Simulation summary

formula  symmetry  functional  computed electronic band gap [eV]
Cu2CrS4  I-42m, tetragonal  hybrid DFT (HSE06)  1.18